Relaxed structures from a DFT study of these cases:
- an O vacancy with added 2 H near the interface of amorphous HfO2 on amorphous SiO2
- an O vacancy near the interface of amorphous HfO2 on amorphous SiO2

They can include metastable forms and reference structures, such as a clean host or a free molecule. Learned potentials proposed many of the starting structures, and made any amorphous part.

A periodic cell (H2Hf40O149Si35, charge +4), relaxed in r2SCAN:
226
Lattice="11 0 0 0 11 0 0 0 24.3671" pbc="T T T"
Si 8.164 2.427 0.181
O 7.226 3.768 0.153
Hf 3.315 10.709 0.238
O 1.399 3.038 0.439
O 0.945 8.688 0.514
O 7.15 1.298 0.893
Hf 4.386 7.554 0.883
O 9.486 2.798 1.117
O 9.186 8.815 1.087
Hf 0.039 4.397 1.213
O 6.27 8.109 1.17
Hf 10.832 10.276 1.185
O 1.608 0.328 1.33
Hf 7.377 10.077 1.356
O 8.514 6.208 1.673
O 4.007 0.859 1.926
O 3.434 9.239 1.983
O 9.169 0.205 2.061
Hf 2.265 2.126 2.163
O 0.253 6.232 2.295
Hf 5.749 1.906 2.489
O 4.234 3.296 2.489
O 3.43 6.688 2.465
O 1.582 4.061 2.747
Hf 9.562 7.682 2.796
O 0.178 9.059 2.882
O 6.011 10.744 2.857
O 7.446 2.942 2.997
Hf 9.293 1.921 3.126
O 7.87 8.915 3.074
O 0.351 1.779 3.175
O 9.808 4.136 3.215
Hf 7.847 4.983 3.219
Hf 1.73 7.754 3.214
Hf 3.827 10.473 3.548
Hf 3.915 5.017 3.586
O 5.924 5.391 3.676
O 2.639 1.085 4.084
Hf 0.305 5.103 4.263
O 8.481 6.604 4.317
O 7.99 0.508 4.517
O 10.939 7.245 4.483
O 2.78 8.858 4.542
O 5.453 1.79 4.628
O 2.139 6.02 4.555
Hf 6.959 9.648 4.591
H 6.336 1.455 4.89
O 4.964 10.062 5.129
Hf 1.034 1.78 5.169
O 9.879 2.164 5.264
O 3.792 3.829 5.271
O 6.152 7.92 5.383
O 1.216 3.768 5.506
O 7.636 4.338 5.472
O 4.387 6.198 5.59
Hf 6.422 5.99 5.835
O 8.674 9.254 5.768
O 0.177 0.041 5.969
O 10.131 5.26 6.038
Hf 9.161 0.286 6.096
Hf 9.689 7.301 6.082
Hf 4.171 8.32 6.065
Hf 4.32 2.269 6.449
Hf 2.657 5.173 6.501
Hf 9.081 3.566 6.651
O 2.365 1.637 6.763
O 7.988 6.702 7.046
O 8.103 1.644 7.134
O 0.254 8.046 7.151
O 3.018 7.076 7.313
O 2.664 9.863 7.428
O 5.031 0.58 7.469
Hf 0.741 9.969 7.619
O 5.776 3.041 7.651
O 5.052 8.779 7.842
O 10.918 3.105 7.915
O 3.325 3.719 7.907
O 1.208 5.468 7.987
O 5.766 5.836 8.034
O 9.393 10.298 8.024
H 8.885 9.478 8.053
Hf 6.613 1.3 8.541
O 8.691 4.241 8.54
Hf 1.706 2.259 8.623
Hf 1.684 7.326 8.801
O 0.506 0.6 8.852
Hf 4.039 10.353 8.925
Hf 7.786 6.132 8.967
Hf 4.968 4.169 9.276
Hf 10.761 4.666 9.251
O 9.765 6.523 9.271
Hf 4.911 7.423 9.341
O 3.29 1.272 9.455
O 0.496 8.919 9.511
O 3.198 8.504 9.606
O 6.125 10.558 9.614
O 6.966 7.771 9.71
O 8.393 1.503 9.76
O 3.708 5.862 9.862
Hf 9.828 0.127 10.047
O 5.901 2.394 10.116
O 6.725 4.862 10.248
O 1.269 3.514 10.28
O 1.028 6.248 10.492
O 9.054 9.338 10.677
Hf 7.897 3.248 10.757
Hf 10.423 7.74 10.908
O 3.873 3.688 11.004
O 9.801 3.855 10.978
Hf 7.025 9.393 11.108
O 5.116 8.334 11.246
O 3.879 10.592 11.208
Hf 4.069 1.692 11.432
O 10.72 0.954 11.473
Hf 2.542 5.129 11.541
O 8.989 6.684 11.862
O 7.502 0.062 12.038
Hf 0.195 2.745 12.07
Si 4.19 9.326 12.179
O 2.286 1.929 12.358
O 7.743 2.62 12.555
O 0.402 7.915 12.564
O 5.401 1.522 12.822
Si 6.99 1.246 13.032
O 1.107 4.422 13.015
O 3.523 5.97 12.988
O 7.318 8.241 12.97
O 2.978 8.738 13.037
Si 8.447 7.072 13.322
O 5.359 9.777 13.255
Si 1.846 1.468 13.911
O 0.338 2.016 13.91
O 1.987 10.895 13.973
O 7.759 5.869 14.13
Si 0.114 7.664 14.141
Si 6.209 8.702 14.148
O 9.734 4.22 14.215
O 9.505 7.825 14.286
Si 4.366 6.073 14.377
O 5.383 7.359 14.364
Si 2.354 9.406 14.405
O 7.403 0.907 14.537
Si 0.311 4.638 14.507
O 5.114 4.644 14.565
O 0.515 6.215 14.686
O 2.866 2.19 14.895
O 1.009 8.719 14.946
Si 8.457 4.769 15.121
O 7.081 9.408 15.29
O 3.477 9.364 15.554
O 7.275 3.808 15.687
O 3.518 6.325 15.739
Si 7.696 10.887 15.742
O 0.765 3.925 15.861
Si 5.659 3.928 15.937
O 5.014 2.469 16.238
O 9.252 10.976 16.192
Si 3.468 2.022 16.398
O 9.195 5.442 16.383
O 3.157 0.535 16.912
O 0.373 1.44 16.877
O 6.865 0.309 17.042
Si 3.422 9.964 17.07
Si 0.963 2.956 17.151
O 5.132 4.843 17.18
Si 4.258 6.222 17.198
Si 10.059 0.646 17.448
O 2.569 2.949 17.375
O 5.373 7.372 17.432
O 4.822 9.847 17.779
Si 8.985 5.695 17.967
O 2.416 9.08 17.968
O 7.687 6.566 18.176
Si 6.237 10.398 18.2
O 9.225 1.78 18.282
O 3.144 6.484 18.341
O 0.221 3.492 18.484
O 10.268 6.475 18.536
O 7.102 9.064 18.523
O 10.346 10.478 18.543
Si 6.519 7.55 18.566
O 8.739 4.305 18.745
Si 2.633 7.873 19.044
Si 9.754 3.103 19.066
O 6.07 0.313 19.495
O 1.251 7.606 19.772
Si 10.73 7.156 19.914
O 5.986 7.153 20.052
Si 9.912 10.107 20.064
O 3.671 8.338 20.217
O 9.872 8.499 20.258
O 8.48 10.729 20.495
Si 7.098 0.538 20.69
O 9.789 2.903 20.69
O 7.323 2.118 20.828
O 10.607 6.055 21.125
Si 4.789 7.537 21.066
O 0.015 10.777 21.064
Si 8.48 2.883 21.631
O 4.09 6.223 21.719
O 6.336 0.049 22.028
O 7.919 4.344 22.043
O 5.429 8.518 22.229
Si 0.534 0.247 22.495
O 1.141 1.761 22.453
O 1.179 7.364 22.642
O 2.73 4.019 22.736
Si 10.832 6.403 22.688
O 5.303 4.121 22.754
Si 3.987 5.076 22.867
O 1.817 10.193 22.907
Si 6.104 9.79 22.956
O 8.697 2.094 23.063
Si 6.779 4.606 23.16
O 9.552 7.22 23.195
Si 2.167 2.634 23.361
O 6.745 6.16 23.522
Si 1.712 8.597 23.481
O 7.518 9.379 23.682
O 10.527 10.991 23.721
O 0.009 5.208 23.802
O 3.292 1.594 23.898
O 3.296 8.582 23.868
O 3.986 5.86 24.296
Hf 8.007 7.415 24.313
O 5.296 10.31 24.297

A periodic cell (H2Hf40O149Si35, charge +4), relaxed in r2SCAN:
226
Lattice="11 0 0 0 11 0 0 0 24.3671" pbc="T T T"
Si 8.179 2.403 0.29
Hf 3.349 10.644 0.309
O 1.268 3.032 0.436
O 7.255 3.821 0.386
O 1.088 8.533 0.7
Hf 4.5 7.466 0.832
O 7.183 1.255 0.923
O 9.176 8.8 1.084
O 9.475 2.837 1.204
O 6.348 8.166 1.175
Hf 0.053 4.451 1.304
Hf 10.836 10.208 1.268
O 1.602 0.211 1.422
O 8.707 6.213 1.406
Hf 7.406 10.097 1.381
O 4.039 0.765 1.951
O 3.472 9.174 1.965
O 9.24 0.199 2.062
Hf 2.303 2.088 2.069
O 4.155 3.186 2.425
O 0.276 6.302 2.421
O 3.477 6.645 2.382
Hf 7.762 4.845 2.591
Hf 5.717 1.856 2.713
O 1.714 4.128 2.705
Hf 9.448 7.637 2.84
Hf 1.785 7.79 2.928
O 6.032 10.704 2.885
O 0.103 8.975 2.964
O 7.486 2.858 3.053
O 7.902 8.948 3.143
O 0.377 1.89 3.155
Hf 9.328 1.874 3.211
O 9.773 4.246 3.183
O 5.857 5.128 3.363
Hf 3.708 4.899 3.462
Hf 3.793 10.458 3.576
O 8.054 6.32 3.94
O 2.609 1.064 4.033
Hf 0.153 5.219 4.396
O 2.765 8.807 4.438
O 8.181 0.453 4.47
O 2 6.12 4.535
O 5.362 1.755 4.634
Hf 6.944 9.777 4.615
O 10.402 7.184 4.662
Hf 1.079 1.827 5.143
O 3.729 3.817 5.226
Hf 6.488 6.028 5.248
O 4.907 10.07 5.16
O 9.943 2.159 5.303
H 6.948 3.31 5.303
O 6.112 7.983 5.258
O 4.41 6.189 5.358
O 1.155 3.845 5.525
O 7.433 4.074 5.656
O 0.299 0.023 5.866
Hf 4.107 8.258 5.935
O 8.581 9.205 5.887
Hf 9.279 0.179 6.152
O 9.961 5.226 6.158
Hf 4.392 2.208 6.349
Hf 2.678 5.166 6.45
Hf 9.638 7.355 6.469
O 2.418 1.666 6.725
Hf 9.164 3.443 6.766
O 7.766 6.558 6.895
O 8.128 1.57 7.114
O 0.429 8.015 7.142
O 3.123 7.03 7.293
O 2.828 9.807 7.317
O 5.075 0.533 7.438
Hf 0.851 9.978 7.549
O 5.766 2.986 7.671
H 6.142 8.842 7.704
O 5.192 8.69 7.795
O 3.328 3.771 7.907
O 1.207 5.458 7.937
O 9.747 10.355 7.937
O 10.909 3.047 7.957
O 5.603 5.812 8.291
Hf 6.642 1.278 8.528
Hf 1.797 2.299 8.619
O 8.676 4.186 8.601
Hf 1.763 7.271 8.803
O 0.83 0.545 8.87
Hf 7.645 6.042 8.868
Hf 4.053 10.433 8.901
O 9.685 6.587 8.988
Hf 10.746 4.697 9.239
Hf 4.946 4.115 9.27
O 3.414 1.343 9.454
Hf 4.87 7.38 9.502
O 3.276 8.582 9.522
O 0.588 8.855 9.498
O 6.128 10.483 9.527
O 8.425 1.43 9.726
O 6.946 7.726 9.68
Hf 9.931 0.081 9.854
O 3.496 5.961 9.927
O 5.939 2.348 10.139
O 1.292 3.529 10.27
O 6.743 4.796 10.283
O 0.886 6.188 10.429
O 9.096 9.38 10.628
Hf 7.934 3.201 10.731
Hf 10.406 7.735 10.803
O 3.885 3.728 11.032
O 9.829 3.858 10.961
Hf 7.09 9.374 11.035
O 10.79 0.947 11.324
O 5.132 8.369 11.327
O 3.939 10.64 11.251
Hf 4.121 1.729 11.481
Hf 2.476 5.104 11.563
O 8.937 6.702 11.746
O 7.333 0.032 12.009
Hf 0.194 2.689 12.03
Si 4.221 9.389 12.253
O 2.314 1.946 12.376
O 7.82 2.56 12.534
O 0.398 7.865 12.465
O 5.415 1.612 12.911
O 7.293 8.253 12.921
Si 6.994 1.244 13.036
O 1.064 4.394 13.021
O 3.465 5.978 12.997
O 2.981 8.773 13.061
Si 8.422 7.065 13.227
O 5.308 9.809 13.409
Si 1.85 1.491 13.923
O 0.317 1.965 13.876
Si 0.107 7.654 14.048
O 2.067 10.931 14.044
O 7.742 5.867 14.053
Si 6.219 8.685 14.149
O 9.695 4.221 14.225
O 9.498 7.812 14.174
O 5.389 7.338 14.349
Si 4.329 6.088 14.37
Si 2.355 9.416 14.44
O 7.499 0.847 14.497
Si 0.269 4.638 14.5
O 5.054 4.649 14.568
O 0.495 6.22 14.649
O 2.809 2.269 14.928
O 0.965 8.737 14.861
Si 8.415 4.796 15.094
O 7.15 9.333 15.283
O 7.231 3.838 15.667
O 3.499 6.371 15.742
O 3.408 9.328 15.659
Si 7.684 10.84 15.727
O 0.699 3.937 15.873
Si 5.619 3.966 15.944
O 4.956 2.526 16.292
O 9.188 10.953 16.312
Si 3.412 2.068 16.425
O 9.126 5.497 16.36
O 6.695 0.286 16.899
O 3.118 0.564 16.906
O 0.295 1.469 16.922
Si 3.366 9.999 17.145
Si 0.893 2.985 17.176
O 5.139 4.921 17.179
Si 4.258 6.296 17.189
O 2.497 2.969 17.416
O 5.371 7.457 17.406
Si 10.009 0.662 17.53
Si 8.947 5.729 17.949
O 4.722 9.923 17.96
O 2.361 9.137 18.074
O 7.704 6.673 18.183
Si 6.188 10.477 18.18
O 9.166 1.786 18.377
O 3.164 6.552 18.354
O 0.144 3.527 18.507
O 10.262 6.44 18.543
O 7.061 9.155 18.537
Si 6.506 7.627 18.553
O 10.349 10.507 18.621
O 8.658 4.338 18.72
Si 9.678 3.152 19.1
Si 2.616 7.9 19.104
O 6.204 0.511 19.388
O 1.231 7.587 19.807
Si 10.713 7.127 19.921
O 5.971 7.187 20.028
Si 9.908 10.079 20.12
O 3.634 8.305 20.326
O 9.83 8.463 20.252
O 8.507 10.76 20.581
Si 7.116 0.577 20.687
O 9.713 3.018 20.738
O 7.29 2.146 20.985
O 10.64 6.015 21.135
Si 4.799 7.487 21.093
O 0.044 10.657 21.143
Si 8.449 2.949 21.734
O 4.17 6.115 21.716
O 6.222 10.961 21.886
O 7.881 4.396 22.227
O 5.487 8.411 22.293
O 1.154 1.658 22.495
Si 0.539 0.147 22.572
O 2.722 3.934 22.727
Si 10.836 6.392 22.695
O 1.18 7.355 22.694
O 5.309 4.049 22.921
Si 3.973 4.996 22.885
Si 6.101 9.779 22.924
O 1.821 10.116 23.046
O 9.545 7.268 23.067
O 8.704 2.161 23.157
Si 2.096 2.605 23.417
Si 6.742 4.621 23.351
Si 1.766 8.51 23.594
O 7.54 9.467 23.651
O 6.638 6.158 23.774
O 10.521 10.886 23.783
O 10.991 5.266 23.873
O 3.363 8.507 23.884
O 3.182 1.63 24.143
Hf 8.046 7.506 24.213
O 5.285 10.325 24.238
O 3.898 5.803 24.288

A periodic cell (H2Hf40O149Si35, charge +3, net moment 1 μB), relaxed in r2SCAN:
226
Lattice="11 0 0 0 11 0 0 0 24.3671" pbc="T T T"
Hf 8.034 7.501 0.014
Si 8.172 2.454 0.232
O 7.29 3.846 0.223
Hf 3.357 10.746 0.22
O 1.479 3.081 0.446
O 1.001 8.643 0.645
O 7.165 1.337 0.945
Hf 4.379 7.567 0.897
O 9.515 2.825 1.123
O 6.248 8.148 1.133
Hf 0.091 4.4 1.225
O 9.11 8.896 1.218
Hf 10.836 10.291 1.228
O 1.621 0.328 1.323
Hf 7.319 10.18 1.364
O 8.544 6.401 1.761
O 4.005 0.914 1.889
O 3.502 9.275 1.903
O 9.198 0.247 2.013
Hf 2.299 2.146 2.177
O 0.47 6.139 2.252
O 4.21 3.324 2.517
O 3.406 6.716 2.474
Hf 5.726 1.956 2.719
O 1.68 4.03 2.86
O 5.902 10.812 2.901
O 7.464 3.006 3.015
O 0.077 9.094 2.968
O 0.346 1.823 3.146
Hf 9.284 1.921 3.143
Hf 7.853 5.041 3.05
Hf 1.571 7.678 3.104
Hf 9.287 8.013 3.109
O 7.595 9.049 3.119
O 9.796 4.217 3.177
Hf 3.758 10.481 3.48
Hf 3.837 5.034 3.588
O 5.92 5.361 3.645
O 2.622 1.099 4.042
O 8.126 0.545 4.346
Hf 0.31 5.051 4.291
O 8.211 6.53 4.398
O 10.79 7.105 4.426
O 2.717 8.821 4.44
O 2.094 6.043 4.615
O 5.417 1.806 4.666
Hf 6.789 9.943 4.679
Hf 1.044 1.772 5.14
O 4.78 10.137 5.155
O 9.932 2.143 5.273
O 3.816 3.884 5.317
O 8.989 9.035 5.31
H 6.924 3.435 5.417
O 4.389 6.306 5.481
O 6.114 8.123 5.48
O 1.217 3.765 5.585
O 7.523 4.181 5.595
Hf 6.442 6.173 5.628
O 0.25 10.978 5.785
Hf 9.166 0.17 6.041
O 10.034 5.188 6.009
Hf 4.001 8.356 5.985
Hf 9.703 7.283 6.158
Hf 4.378 2.179 6.329
Hf 2.692 5.16 6.527
O 2.397 1.601 6.72
Hf 9.23 3.445 6.746
O 7.942 6.69 7.036
O 8.155 1.646 7.077
O 0.372 7.959 7.107
O 2.744 9.706 7.348
O 3.145 7.017 7.413
Hf 0.747 9.961 7.442
O 4.971 0.514 7.49
O 5.786 2.947 7.61
H 6.064 8.978 7.686
O 5.135 8.745 7.834
O 9.639 10.291 7.825
O 3.32 3.709 7.946
O 10.932 3.053 7.961
O 1.193 5.46 7.973
O 5.719 5.779 8.115
Hf 6.65 1.194 8.428
Hf 1.787 2.247 8.588
O 8.722 4.183 8.58
O 0.754 0.506 8.764
Hf 1.662 7.327 8.771
Hf 7.736 6.044 8.941
Hf 3.999 10.376 8.958
O 9.737 6.484 9.25
Hf 4.994 4.071 9.251
Hf 10.781 4.659 9.296
Hf 4.854 7.323 9.426
O 3.328 1.264 9.489
O 0.466 8.9 9.485
O 3.218 8.501 9.583
O 6.079 10.452 9.564
O 8.409 1.322 9.681
O 6.908 7.671 9.721
Hf 9.925 10.954 9.783
O 3.698 5.801 9.943
O 5.936 2.276 10.062
O 6.76 4.73 10.243
O 1.312 3.498 10.281
O 1.014 6.223 10.472
O 9.043 9.31 10.638
Hf 7.935 3.095 10.671
Hf 10.397 7.716 10.874
O 3.913 3.636 11.024
O 9.822 3.773 10.964
Hf 7.037 9.345 11.05
O 10.764 0.898 11.233
O 3.889 10.565 11.247
O 5.101 8.297 11.302
Hf 4.11 1.664 11.462
Hf 2.523 5.046 11.543
O 8.964 6.675 11.858
Hf 0.205 2.611 11.994
O 7.343 10.979 12.053
Si 4.182 9.3 12.227
O 2.306 1.872 12.362
O 7.796 2.518 12.494
O 0.374 7.912 12.535
O 5.401 1.562 12.895
Si 6.981 1.212 13.037
O 1.054 4.34 12.991
O 3.471 5.912 13.011
O 7.28 8.226 12.965
O 2.954 8.69 13.059
Si 8.417 7.063 13.315
O 5.274 9.757 13.367
O 0.303 1.895 13.845
Si 1.836 1.421 13.905
O 2.028 10.857 14.021
O 7.739 5.869 14.148
Si 0.088 7.639 14.105
O 9.678 4.183 14.238
Si 6.181 8.668 14.159
O 9.484 7.819 14.27
Si 4.328 6.044 14.385
O 5.363 7.315 14.369
Si 2.347 9.353 14.435
O 7.449 0.868 14.526
Si 0.262 4.595 14.461
O 5.078 4.618 14.587
O 0.473 6.175 14.625
O 2.812 2.189 14.903
O 0.985 8.674 14.94
Si 8.427 4.766 15.14
O 7.077 9.357 15.3
O 3.438 9.299 15.619
O 7.242 3.809 15.715
Si 7.669 10.845 15.74
O 0.728 3.892 15.823
O 3.49 6.312 15.755
Si 5.626 3.923 15.962
O 4.965 2.471 16.267
O 9.203 10.928 16.256
Si 3.42 2.015 16.401
O 9.171 5.442 16.402
O 3.123 0.52 16.902
O 0.318 1.434 16.872
O 6.767 0.298 16.982
Si 0.911 2.95 17.131
Si 3.379 9.952 17.11
O 5.113 4.852 17.203
Si 4.244 6.236 17.207
O 2.513 2.933 17.38
O 5.363 7.389 17.416
Si 10.023 0.637 17.476
O 4.757 9.859 17.874
Si 8.96 5.698 17.985
O 2.365 9.091 18.025
O 7.679 6.598 18.184
Si 6.198 10.423 18.195
O 9.183 1.771 18.306
O 3.146 6.508 18.363
O 0.165 3.498 18.46
O 7.079 9.097 18.508
O 10.245 6.459 18.579
Si 6.502 7.579 18.556
O 10.36 10.493 18.578
O 8.691 4.308 18.758
Si 9.711 3.106 19.076
Si 2.614 7.878 19.087
O 6.101 0.381 19.462
O 1.238 7.574 19.813
O 5.97 7.189 20.041
Si 10.707 7.155 19.951
Si 9.915 10.119 20.095
O 3.648 8.345 20.263
O 9.861 8.51 20.271
O 8.485 10.754 20.507
Si 7.105 0.571 20.684
O 9.773 2.924 20.702
O 7.321 2.15 20.849
Si 4.795 7.555 21.087
O 0.017 10.774 21.101
O 10.574 6.081 21.179
Si 8.473 2.911 21.666
O 4.128 6.222 21.729
O 6.321 0.053 21.992
O 7.929 4.378 22.078
O 5.46 8.531 22.236
Si 0.511 0.236 22.546
O 1.095 1.763 22.508
O 2.754 4.017 22.701
Si 10.815 6.43 22.741
O 1.179 7.365 22.714
O 5.343 4.151 22.817
Si 4.005 5.08 22.884
Si 6.133 9.812 22.955
O 1.78 10.18 22.977
O 8.667 2.118 23.094
Si 6.815 4.657 23.221
Si 2.185 2.639 23.346
O 9.584 7.306 23.257
O 6.795 6.207 23.583
Si 1.72 8.588 23.568
O 7.55 9.441 23.692
O 10.486 10.946 23.746
O 3.318 1.584 23.799
O 10.961 5.202 23.817
O 3.321 8.592 23.849
O 3.96 5.864 24.305
O 5.339 10.363 24.288

A periodic cell (H2Hf40O149Si35, charge +3, net moment 1 μB), relaxed in r2SCAN:
226
Lattice="11 0 0 0 11 0 0 0 24.3671" pbc="T T T"
O 7.233 3.851 0.136
Hf 8.054 7.492 0.095
Si 8.096 2.465 0.176
Hf 3.38 10.699 0.214
O 1.385 3.23 0.479
O 7.024 1.393 0.868
Hf 4.417 7.542 0.86
O 1.059 8.658 0.87
O 9.418 2.791 1.112
O 6.278 8.14 1.146
Hf 10.88 4.415 1.163
O 9.108 8.926 1.268
O 1.752 0.294 1.388
Hf 7.264 10.165 1.372
Hf 10.83 10.527 1.553
O 4.117 0.898 1.833
O 3.652 9.309 1.832
O 8.634 6.371 1.853
O 8.93 0.253 2.045
Hf 2.454 2.155 1.989
O 0.722 5.879 2.228
O 3.475 6.728 2.449
Hf 5.737 1.997 2.53
O 4.21 3.401 2.483
O 5.949 10.899 2.95
O 7.392 3.083 2.956
O 0.067 1.188 3.058
Hf 1.572 7.692 3.052
Hf 9.265 8.078 3.136
O 0.06 9.141 3.059
Hf 9.199 1.936 3.151
O 1.381 3.416 3.207
O 9.807 4.173 3.19
O 7.536 9.059 3.154
Hf 7.907 5.06 3.273
Hf 3.779 10.46 3.457
Hf 4.032 5.154 3.667
O 5.99 5.531 3.68
O 2.702 1.129 3.917
Hf 0.41 4.999 4.267
O 10.867 7.077 4.296
O 2.757 8.796 4.353
O 7.997 0.708 4.477
O 2.191 5.977 4.546
O 8.304 6.676 4.494
O 5.555 1.924 4.686
Hf 6.788 9.928 4.743
H 6.488 1.718 4.908
Hf 1.123 1.909 4.913
O 4.794 10.161 5.139
O 9.97 2.253 5.195
O 9.097 9.145 5.242
O 3.848 3.866 5.277
O 7.661 4.377 5.488
O 6.161 8.122 5.517
O 4.455 6.277 5.565
O 0.341 0.075 5.689
O 1.254 3.82 5.707
Hf 6.527 6.171 5.812
Hf 9.291 0.172 5.939
O 10.188 5.292 5.996
Hf 9.757 7.321 6.089
Hf 4.098 8.38 6.069
Hf 4.363 2.27 6.424
Hf 2.711 5.161 6.528
O 2.396 1.637 6.625
Hf 9.177 3.646 6.561
O 8.083 6.792 7.105
O 0.386 8.034 7.076
O 8.318 1.676 7.175
O 2.773 9.76 7.261
Hf 0.818 10.036 7.306
O 4.991 0.523 7.431
O 3.07 7.045 7.366
O 5.852 2.931 7.658
O 9.72 10.414 7.759
O 3.404 3.688 7.892
O 5.047 8.754 7.861
O 10.956 3.019 7.968
O 1.233 5.46 7.994
O 5.838 5.793 8.038
H 8.782 1.602 8.069
Hf 6.58 1.126 8.489
Hf 1.793 2.229 8.52
O 8.768 4.212 8.471
O 0.89 0.441 8.753
Hf 1.622 7.364 8.752
Hf 3.982 10.303 8.905
Hf 7.816 6.066 8.982
Hf 10.818 4.608 9.245
Hf 5.06 4.085 9.283
O 9.803 6.454 9.295
Hf 4.894 7.378 9.314
O 3.402 1.286 9.421
O 0.386 8.945 9.509
O 8.482 1.267 9.589
O 3.138 8.477 9.589
O 6.04 10.477 9.614
O 6.928 7.643 9.771
Hf 10.077 10.779 9.778
O 3.803 5.772 9.884
O 5.977 2.239 10.094
O 1.367 3.492 10.244
O 6.843 4.68 10.213
O 1.082 6.256 10.482
Hf 7.992 3.026 10.653
O 9.039 9.248 10.658
O 9.853 3.743 10.921
Hf 10.416 7.668 10.92
O 3.96 3.624 11.01
Hf 7.027 9.337 11.066
O 10.754 0.904 11.175
O 5.08 8.31 11.237
O 3.82 10.553 11.221
Hf 4.127 1.632 11.413
Hf 2.572 5.061 11.487
Hf 0.263 2.603 11.944
O 9 6.63 11.909
O 7.413 10.978 12.043
Si 4.162 9.289 12.181
O 2.329 1.861 12.333
O 7.811 2.513 12.482
O 0.387 7.946 12.567
O 5.421 1.518 12.857
O 1.056 4.35 12.949
Si 7.005 1.197 13.024
O 3.49 5.908 12.983
O 7.293 8.211 12.959
O 2.97 8.675 13.062
Si 8.432 7.061 13.346
O 5.3 9.746 13.287
O 0.32 1.893 13.798
Si 1.851 1.415 13.876
O 2.026 10.849 14.001
Si 0.101 7.65 14.13
Si 6.18 8.671 14.133
O 9.673 4.195 14.226
O 7.736 5.889 14.193
O 9.494 7.832 14.297
Si 0.265 4.596 14.42
Si 4.331 6.048 14.364
O 5.356 7.325 14.352
Si 2.363 9.352 14.428
O 7.479 0.869 14.521
O 5.088 4.628 14.58
O 0.479 6.173 14.613
O 2.82 2.187 14.878
O 1.014 8.669 14.969
Si 8.436 4.767 15.153
O 7.063 9.367 15.28
O 3.469 9.325 15.601
O 7.245 3.816 15.729
O 3.484 6.319 15.729
Si 7.662 10.847 15.743
O 0.732 3.887 15.78
Si 5.627 3.938 15.96
O 4.957 2.49 16.264
O 9.18 10.903 16.322
Si 3.413 2.03 16.383
O 9.196 5.429 16.413
O 3.109 0.537 16.888
O 0.295 1.452 16.858
O 6.725 0.305 16.958
Si 0.897 2.967 17.102
Si 3.369 9.971 17.093
O 5.106 4.874 17.195
Si 4.229 6.253 17.185
O 2.499 2.947 17.357
O 5.342 7.414 17.398
Si 10.014 0.667 17.502
O 4.725 9.879 17.895
Si 8.961 5.737 17.981
O 2.337 9.103 17.983
O 7.671 6.635 18.136
Si 6.17 10.445 18.189
O 9.151 1.822 18.279
O 3.124 6.527 18.336
O 0.149 3.529 18.427
Si 6.486 7.598 18.534
O 7.052 9.121 18.506
O 10.236 6.521 18.569
O 10.419 10.607 18.671
O 8.69 4.364 18.786
Si 9.7 3.144 19.057
Si 2.604 7.904 19.057
O 6.078 0.419 19.445
O 1.243 7.611 19.821
Si 10.705 7.213 19.938
O 5.959 7.187 20.017
O 3.656 8.386 20.21
Si 9.915 10.181 20.157
O 9.867 8.568 20.266
O 8.461 10.799 20.484
Si 7.081 0.607 20.666
O 9.765 2.931 20.681
O 7.287 2.187 20.835
Si 4.777 7.578 21.049
O 10.564 6.142 21.167
O 10.919 10.789 21.291
Si 8.457 2.941 21.634
O 4.065 6.264 21.686
O 6.323 0.054 21.975
O 7.934 4.418 22.035
O 5.442 8.536 22.213
O 1.1 1.769 22.591
Si 0.455 0.261 22.719
O 2.725 4.045 22.681
O 5.334 4.209 22.706
Si 10.711 6.496 22.732
Si 3.985 5.112 22.829
O 1.091 7.389 22.86
Si 6.161 9.796 22.925
O 8.649 2.131 23.057
O 1.72 10.182 23.115
Si 6.8 4.704 23.16
O 9.502 7.417 23.195
Si 2.125 2.729 23.401
O 6.8 6.238 23.59
Si 1.658 8.586 23.735
O 7.551 9.418 23.692
O 10.733 5.229 23.78
O 3.284 8.57 23.861
O 10.515 0.068 23.998
O 3.226 1.754 24.087
O 5.345 10.359 24.241
O 3.964 5.854 24.265
